Crystal  Space group  Case  Functional  Remark  γ_surf [J m⁻²]
Cu2ZnSiSeS3  Cm  (001) surface  r2SCAN meta-GGA  may be polar  1.2
(10-12) YZnAlGe₂ surface  No. 156  -  r2SCAN meta-GGA  -  0.9
TaW3  Immm  (010) surface  r2SCAN meta-GGA  -  3.4
(10-14) 9R Li surface  -  -  r2SCAN+rVV10  -  0.5